Computed values

Fe [Im-3m], chlorine interstitial (Cl_i), FM order, HCl/H2 atmosphere with 1 bar of each gas, with compound formation suppressed | PBEsol on rescaled RPBE geometries (remark: not checked against measurements; the small cell strains the interstitial, raising its energy) | log10 of the chlorine solubility (atoms per host atom) at 100 °C -80.2 | log10 of the chlorine solubility (atoms per host atom) at 400 °C -46.5 | log10 of the chlorine solubility (atoms per host atom) at 800 °C -30.8
B2Ti [P6/mmm], chlorine interstitial (Cl_i), HCl/H2 atmosphere at 1 bar per gas, in the absence of compound formation | r²SCAN+rVV10 on rescaled r²SCAN geometries (remark: not checked against measurements) | log10 of the chlorine solubility (atoms per host atom) at 100 °C -179.6 | log10 of the chlorine solubility (atoms per host atom) at 400 °C -102.1 | log10 of the chlorine solubility (atoms per host atom) at 800 °C -66.1
V [Im-3m], chlorine interstitial (Cl_i), HCl/H2 atmosphere at 1 bar per gas, in the absence of compound formation | PBEsol on rescaled r²SCAN geometries (remark: not checked against measurements; run without spin, though r2SCAN would give the crystal moments) | log10 of the chlorine solubility (atoms per host atom) at 100 °C -27.5 | log10 of the chlorine solubility (atoms per host atom) at 400 °C -17.5 | log10 of the chlorine solubility (atoms per host atom) at 800 °C -12.8
Nb [Im-3m], chlorine interstitial (Cl_i), in equilibrium with Cl2 at 1 bar, compound phases excluded | r2SCAN (remark: not checked against measurements) | log10 of the chlorine solubility (atoms per host atom) at 100 °C -13.8 | log10 of the chlorine solubility (atoms per host atom) at 400 °C -9.6 | log10 of the chlorine solubility (atoms per host atom) at 800 °C -7.6
Ni2Al3 [P-3m1], interstitial Cl, under 1 bar each of HCl and H2, if no compound forms | r2SCAN (remark: not checked against measurements; the lowest interstitial has a host atom off its site, which may take a high barrier to reach; in the undisturbed crystal it would dissolve less, bind to vacancies much more strongly and perhaps move faster) | log10 of the chlorine solubility (atoms per host atom) at 100 °C -44.5 | log10 of the chlorine solubility (atoms per host atom) at 400 °C -26.6 | log10 of the chlorine solubility (atoms per host atom) at 800 °C -18.2
Al3Nb [I4/mmm], chlorine interstitial (Cl_i), in equilibrium with Cl2 at 1 bar, compound phases excluded | r²SCAN+rVV10 on rescaled r²SCAN geometries (remark: not checked against measurements) | log10 of the chlorine solubility (atoms per host atom) at 100 °C -72.7 | log10 of the chlorine solubility (atoms per host atom) at 400 °C -42.1 | log10 of the chlorine solubility (atoms per host atom) at 800 °C -27.9
ZrSi2 [Cmcm], interstitial Cl, Cl takes a site of Si and pushes that atom out, under 1 bar of Cl2, if no compound forms | RPBE on rescaled r²SCAN geometries (remark: not checked against measurements) | log10 of the chlorine solubility (atoms per host atom) at 100 °C -60.1 | log10 of the chlorine solubility (atoms per host atom) at 400 °C -35.2 | log10 of the chlorine solubility (atoms per host atom) at 800 °C -23.6